r2SCAN meta-GGA predicts that Ti4Ta3N7 (R3, #146) has a density of 9.85 g/cm^3, a formation energy with respect to competing phases of 122 meV atom⁻¹, a cohesive energy per atom of 7.01 eV per atom and a density of states at the Fermi level of 0.37 per eV per atom.

HSE06 hybrid DFT predicts that Sr2C3ON4(CO3) (P1, #1) has a calculated lowest direct bandgap of 3.56 eV.

r2SCAN+U predicts that Ba3CrO5 (I4/mcm, #140) has a density of 5.81 g/cm^3 and a formation energy with respect to competing phases of -9 meV atom⁻¹.

G0W0 with spin-orbit coupling gives CsCl-type caesium fluoride (Pm-3m, #221) a calculated electronic band gap of 9.81 eV. Measurements on CsF (Fm-3m) find a band gap of 10.0 eV.

r2SCAN+rVV10 gives CuZrI6 (C2, #5) an E_f of -0.69 eV per atom.

r2SCAN meta-GGA predicts that Co6Rh (R-3, #148) has a density of 9.47 g/cm^3, a formation energy with respect to competing phases of 18 meV atom⁻¹, a cohesive energy per atom of 4.82 eV per atom and a density of states at the Fermi level of 0.76 per eV per atom.

HSEsol predicts that BeGaBS4 (I-4, #82) has a volume of 16.1 A^3/atom.

r2SCAN meta-GGA gives Gd3Mg (I4/mmm, #139) a shear modulus G of 21 GPa and a Young's modulus of 52 GPa.

r2SCAN meta-GGA gives BaMnCuAs2 (P4/nmm, #129) a density of 6.07 g/cm^3, a formation energy with respect to competing phases of 12 meV atom⁻¹, a cohesive energy per atom of 3.78 eV per atom and a density of states at the Fermi level of 0.29 per eV per atom.

r2SCAN meta-GGA predicts that RuP4 (ruthenium tetraphosphide) (C2221, #20) has an E_f of -0.49 eV per atom.

r2SCAN+rVV10 gives In6SCl4 (P4/mnc, #128) a total magnetic moment per atom of 0.00 μ_B/atom.

HSE06 hybrid DFT gives K2NiCl6 (P4/mmm, #123) a calculated electronic band gap of 3.77 eV.

r2SCAN meta-GGA gives ZrMo3 (Pm-3n, #223) a volume of 17.4 A^3/atom.

r2SCAN+rVV10 predicts that Mg2(OH)3Cl (Pmn21, #31) has a volume of 9.8 A^3/atom.

PBE force theorem, mean field gives K2Mn2CrS4 (Ibam, #72) (transition: Néel) a Néel temperature in the mean-field approximation (force theorem) of 1459 K.

r2SCAN meta-GGA predicts that K2(AsF6)F (Cmcm, #63) has a total magnetic moment per atom of 0.00 μ_B/atom.